half-Heusler PdSbSc (#216); r2SCAN meta-GGA; mean atomic volume 21.3 A^3/atom
zinc-blende copper(I) bromide (110), t_film = 6.1 Å; DFT-LDA; surface energy γ 0.18 J/m^2